DFT results

| crystal | case | theory | remark | preferred charge state for a Fermi level at the valence band top of amorphous InGaZn4O7 [e] | stable defect charge for the Fermi level at the bottom of the conduction band of amorphous InGaZn4O7 [e] |
|---|---|---|---|---|---|
| nitrogen on the oxygen site near the interface of a-HfO2 on a-InGaZn4O7 | 4.0 Å into the amorphous InGaZn4O7 from interface 2, at a site bonded to 1 Ga + 2 Zn | HISS | one site in one model; shallow levels aren't counted; includes a wider rearrangement of the stack; a more oxidized form may be more stable | 5 | -1 |